Computed values

compound & space group & method & spread of the superconducting gap over the Fermi surface in r2SCAN [%] & coherence length without defects [nm] & London penetration depth without defects in r2SCAN [nm] & product of λ and the phonons' mean square energy in r2SCAN [meV²] & logarithmic mean energy of the phonons that couple in r2SCAN [meV] \\
\hline
La10Dy2Al3Sn & Pm, No. 6 & r2SCAN meta-GGA & 27 & 82 & 140 & 66 & 7.7 \\